First-principles data

Crystal, System, Functional, Remark, Result
bare TiN(100), "reaction C5H9O2* → C4H9* + CO2 at a full inhibitor layer of pivalic acid (bound by tBuCOOH → C5H9O2* + ½ H2; 3.9 per nm²), 1.78 nm² cell", RPBE//r2SCAN+rVV10, r2SCAN+rVV10 missed its lab check on layers' densities and losses, reaction energy (to the separated products) 1.15 eV
amorphous SiO2 with 4.1 OH per nm², "reaction [C6H5O3P]H* + Ru(EtCp)2 → [C6H5O3P]Ru(EtCp)* + EtCpH (Ru(EtCp)2 = bis(ethylcyclopentadienyl)ruthenium) at a full inhibitor layer of phenylphosphonic acid (bound by PhPO3H2 + OH* → PC6H6O3* + H2O; 3.4 per nm²), 1.45 nm² cell, gas at 10 Pa", transition-state theory on r2SCAN+rVV10, "not checked against measurements; from a constrained structure, not a true saddle; one patch of a glass that a learned potential made; the slab has a lower form; with estimated vibrations", "log10 of the net rate per site in s⁻¹, ignoring competing reactions (150 °C) -24.0; log10 of the net rate per site in s⁻¹, ignoring competing reactions (250 °C) -20.1; log10 of the net rate per site in s⁻¹, ignoring competing reactions (350 °C) -17.4"
a-HfO₂ (6.7 OH/nm²), "reaction O-H* + MoO2Cl2 → O-MoO2Cl* + HCl at a full inhibitor layer of 3-hexyne (bound by hexyne + H* → C6H11*; 2.5 per nm²), less one molecule per cell,, lateral cell area: 1.19 nm²", HSE06-D3(BJ)//r2SCAN+rVV10, not checked against measurements; one patch of a glass that a learned potential made, reaction energy (from the separated reactants to the adsorbed products) -1.40 eV; reaction energy (from the separated reactants to the separated products) -0.81 eV
"Ru (0001), bare", "reaction C5H9O2* + H2 → tBuCOOH + H* at a full inhibitor layer of pivalic acid (bound by tBuCOOH → C5H9O2* + ½ H2; 3.8 per nm²), lateral cell area: 1.57 nm²", optB88-vdW//r2SCAN+rVV10, r2SCAN+rVV10 missed its lab check on layers' densities and losses, transition-state energy (relative to the separated reactants) 0.27 eV; reaction energy (from the separated reactants to the adsorbed products) -0.14 eV; reaction energy (from the separated reactants to the separated products) 0.96 eV; desorption energy of the gaseous product 1.10 eV
"Cu (111), bare", "(benzene)(1,3-cyclohexadiene)ruthenium adsorbed, lateral cell area: 0.88 nm²", r2SCAN+rVV10, -, molecular adsorption energy (negative if bound) -0.95 eV
"W (110), bare", "reaction ZrCp(NMe2)3 → Zr(C5H5)(NMe2)2* + NMe2* (ZrCp(NMe2)3 = (cyclopentadienyl)tris(dimethylamido)zirconium) at a full inhibitor layer of butanethiol (bound by BuSH → C4H9S* + ½ H2; 6.1 per nm²), cell footprint 1.48 nm², gas pressure set to 10 Pa", transition-state theory on optB88-vdW//r2SCAN+rVV10, "not checked against measurements; a surface atom is drawn up, over an unknown barrier; from a constrained structure, not a true saddle; the final products' energy is unknown; with estimated vibrations", "log10 of the net rate per site in s⁻¹, ignoring competing reactions (150 °C) -116.3; log10 of the net rate per site in s⁻¹, ignoring competing reactions (250 °C) -95.4; log10 of the net rate per site in s⁻¹, ignoring competing reactions (350 °C) -81.1"